According to DFT (PBE), Pb2ZrTiO6 [Amm2] has a total (electronic + ionic) dielectric constant of 132.7. When PbZr0.5Ti0.5O3 (alloy) is measured, the static permittivity is 1800.
At the r2SCAN meta-GGA level, Sr2CoAg [P4/mmm] shows a calculated bandgap of 0.00 eV.